First-principles data

Within DFT (r2SCAN), the (B_Al–Mg_Al) defect complex in 2H-aluminum nitride (in its lowest form at each charge) (remark: its two charges lie on unlike sites or axes; not checked against measurements) is found to have a transition level above valence band (0/-1) of 0.87 eV, a pressure coefficient of the transition level's height above the valence band (0/-1) of -35 meV/GPa and a pressure coefficient of the transition level's depth below the conduction band (0/-1) of 77 meV/GPa. V_Si in β-silicon nitride (P6_3/m) (net spin 1 μB at charge -3 and 0 μB at charge -4) was studied in hybrid DFT (HSE06) (remark: an unsure charge correction), where its transition level above valence band (-3/-4) equals 3.36 eV and its transition level below conduction band (-3/-4) equals 2.41 eV.